First-principles data

DFT-PBEsol run on Ir2CoAl (P3m1, No. 156), (11-20) face, 8.1 Å thin film finished: D(E) averaged from about 0.2 eV below to about 0.2 eV above EF = 1.164 states/eV per atom, degree of spin polarisation around EF = -18.56 %, highest spin magnetic moment among all atomic sites = 1.426 μ_B
DFT-HSE06 run on Hf3RhCu2Al3 (P31m, No. 157), neutral Rh on the Al site (RhAl), vs. pure elements, 54 atoms/cell (remark: doubtful: it includes the strain energy of another functional's geometry) finished: formation energy E_f = 0.7 eV
BEEF-vdW run on Nb3Rh (Pm-3n, No. 223), Nb-site Sb (SbNb), 1/24 substitution finished: D(E) averaged from about 0.4 eV below to about 0.4 eV above EF = 0.917 states/eV per atom
DFT (LDA) run on Ga5N3P2 (R3m, No. 160) finished: D(E) averaged from about 0.4 eV below to about 0.4 eV above EF = 0.055 states/eV per atom